Simulation summary

At the vdW-DF-C09 level, Ag_Li (site 1 of 2) in hexagonal Li6CuAl [P-6m2] (doped with 5.56% silver) shows a near-Fermi-level density of states (DOS, window half-width ≈ 0.4 eV) of 0.365 states/eV per atom.